Simulation summary

1. Sc3Rh5Si2 (P4/mbm, No. 127): r²SCAN optical absorption per unit volume of a small spherical particle in water between 400 and 700 nm 16 μm²/μm³, optical absorption per unit volume of a small spherical particle in water between 700 and 1350 nm 5.0 μm²/μm³
2. WRhPt (Imm2, No. 44): r²SCAN formation energy per atom -0.31 eV atom⁻¹
3. ScTi3Rh12 (P4/mmm, No. 123): r²SCAN imaginary part of the interband dielectric function at 0.5 eV 48, imaginary part of the interband dielectric function at 0.75 eV 38, imaginary part of the interband dielectric function at 1 eV 67, imaginary part of the interband dielectric function at 1.25 eV 52, imaginary part of the interband dielectric function at 1.5 eV 45, imaginary part of the interband dielectric function at 2 eV 37
4. FeRh4Ge2 (R-3m, No. 166): r²SCAN mean Bader effective charge QB of Fe 0.78 e, mean Bader effective charge QB of Rh -0.41 e, mean Bader effective charge QB of Ge 0.44 e
5. Ca3Ag4Al4 (I-43m, No. 217): r²SCAN minimum Ag–Al interatomic distance 2.47 Å, minimum Ca–Ag interatomic distance 3.26 Å
6. Hf2FeP (P2_1/m, No. 11): r²SCAN electronic density of states at the Fermi level N(EF) 0.40 per eV per atom
7. Sc12Cu6Ag (Im-3): r²SCAN volume 19.7 Å³ per atom
8. Sc4CoGa (C2/c): r²SCAN local magnetic moment on Co -0.52 Bohr magnetons
9. Y5Sn3C (P6_3/mcm, No. 193): r²SCAN plasma frequency 1.96 eV, root mean square (RMS) electron velocity on the Fermi surface 2.36 ×10⁵ m/s, product of electrical resistivity ρ and carrier mean free path λ 33.5 ×10⁻¹⁶ Ω m², minimum plasma frequency 1.19 eV, plasma frequency along the direction where it is highest 2.95 eV, ρλ product along the best axis 16.1 ×10⁻¹⁶ Ω m²
10. Sc2Co5GaB2 (P4/mbm, No. 127): r²SCAN formation energy per atom -0.47 eV atom⁻¹
11. LiFeBO3 (P1, No. 1): r2SCAN+U mean Bader effective charge QB of Li 0.90 e, mean Bader effective charge QB of Fe 1.47 e, mean Bader effective charge QB of B 2.41 e, mean Bader effective charge QB of O -1.59 e
12. K3Au3Sb2 (R-3m, No. 166): r2SCAN+rVV10 bulk modulus K 25 GPa